DFT results

* Rb3TaO4 (I-42m): HSE06, on the structure from r2SCAN, of the electrons alone, at long wavelengths refractive index in HSE06 1.575, birefringence in HSE06 0.004
* rhombohedral CsPbF3: HSE06 calculated least direct gap 4.79 eV, calculated band gap with spin-orbit coupling 3.76 eV